DFT results

amorphous In-Ga-Zn-O (In:Ga:Zn = 3:1:1), O atom (neighbours Zn at 1.93 Å (which has 4 O), Zn at 1.94 Å (4 O), Zn at 1.96 Å (4 O), In at 2.09 Å (5 O); 2.98 Å from the defect) at an O vacancy (charge +2; the missing O was bonded to 2 In and 2 Zn; nearest metals Zn at 2.2 Å, Zn at 2.7 Å, In at 2.9 Å, Ga at 3.1 Å and Ga at 3.1 Å) by r²SCAN ΔSCF (remark: not checked against measurements; a learned potential made the glass; without the cell's charged background, about 0.2 eV higher per unit of positive charge) → core-level O 1s binding-energy shift (relative to its element's mean in the defect-free film) 0.43 eV
clean Mo(110) surface, reaction C6H5* + H2 → C6H6 + H* at a full inhibitor layer of benzenethiol (bound by PhSH → C6H5* + S* + ½ H2; 2.0 per nm²), cell footprint 1.54 nm², gas pressure set to 10 Pa by transition-state theory on optB88-vdW//r²SCAN+rVV10 (remark: r2SCAN+rVV10 missed its lab check on layers' densities and losses; a lower path may exist; the saddle may be that of another motion) → Arrhenius activation energy of the reaction from the adsorbed state (250 °C) 0.30 eV, log10 of the rate constant of the reaction from the adsorbed state in s⁻¹ (250 °C) 8.2, log10 of the reverse rate constant in s⁻¹ (250 °C) -3.6, log10 of the reaction probability per collision (250 °C) -4.5
amorphous In-Ga-Zn-O (In:Ga:Zn = 2:2:1), Ga atom (bonded to 4 O; 3.47 Å from the defect) at interstitial H (charge -1; as a hydroxyl; nearest metals Zn at 2.4 Å, In at 2.7 Å, In at 2.8 Å, Ga at 2.9 Å and In at 3.1 Å) by LAK on r²SCAN geometries (remark: such values missed their lab check; a learned potential made the glass; metals trap two of the electrons, and in HSE06 such forms are almost never as stable as charge +1) → quadrupole coupling C_Q of ⁷¹Ga -13.6 MHz
a-InGaZnO$_{4}$ at a low density of 5.53 g/cm³, O atom (neighbours Ga at 1.94 Å (which has 5 O), Zn at 2.02 Å (4 O), In at 2.11 Å (5 O), Zn at 2.27 Å (5 O)), melt-quench model no. 4, without defects, 1 eV smearing, energy calibration from the experimental ZnO peak position by r²SCAN with half a core hole (remark: such values missed their lab check; a learned potential made the glass) → onset of the O K-edge absorption (where the cross-section reaches 0.25 Mb) 531.67 eV, centroid of the O K-edge absorption (over 528 to 548 eV) 538.66 eV, peak energy of the O K-edge absorption (1st of 3 peaks) 533.8 eV, peak energy of the O K-edge absorption (2nd of 3 peaks) 535.9 eV, peak energy of the O K-edge absorption (3rd of 3 peaks) 541.8 eV
amorphous Al2O3 with 7.2 OH per nm², reaction SiH4 → SiH3* + H*, 1.11 nm² cell by r²SCAN+rVV10 (remark: this method missed its lab check on barriers; includes a surface proton's move; one patch of a glass that a learned potential made; the slab has a lower form) → activation barrier (from the adsorbed state) 0.96 eV
gaseous Hf(OMe)4(PH3), name: tetramethoxo(phosphine)hafnium by ωB97M-V//ωB97X-D3(BJ) → change in the cation's energy on relaxing from the neutral's geometry (the cation is rearranged) -1.76 eV
gas-phase dissociation Ru(allyl)I(CO) → RuI(CO) + allyl by B2GP-PLYP-D3(BJ)//ωB97X-D3(BJ) (remark: not checked against measurements; a ground state's spin is unsure) → bond dissociation energy at 0 K 3.75 eV
non-crystalline SiO$_{2}$ with 4.1 surface OH groups per square nanometer, reaction O-H* + RuCp2 → O-Ru(C5H5)* + CpH (RuCp2 = bis(cyclopentadienyl)ruthenium) at a full inhibitor layer of trimethoxy(propyl)silane (bound by Si(nPr)(OMe)3 + H* → SiC5H13O2* + CH4O; 2.8 per nm²), less one molecule per cell,, cell footprint 1.45 nm², gas pressure set to 10 Pa by transition-state theory on r²SCAN+rVV10 (remark: not checked against measurements; one patch of a glass that a learned potential made; the slab has a lower form; with estimated vibrations) → Arrhenius activation energy of the reaction from the adsorbed state (250 °C) 2.42 eV, log10 of the prefactor of the reaction from the adsorbed state in s⁻¹ (250 °C) 11.6, log10 of the rate constant of the reaction from the adsorbed state in s⁻¹ (250 °C) -11.8, log10 of the reverse rate constant in s⁻¹ (250 °C) 5.0, Arrhenius activation energy of desorption of the gaseous product (250 °C) 0.92 eV, log10 of the prefactor of desorption of the gaseous product in s⁻¹ (250 °C) 18.0